Computed values

PET-MAD, on structures that it relaxed and DFT didn't run on tetragonal Zr4N5H in I4, (130)-oriented surface (remark: on (130), N next to Zr, H to N) finished: machine-learned force field (MLFF) energy of side-by-side NH3 dissociation products at MLFF-optimized geometries = -1.22 eV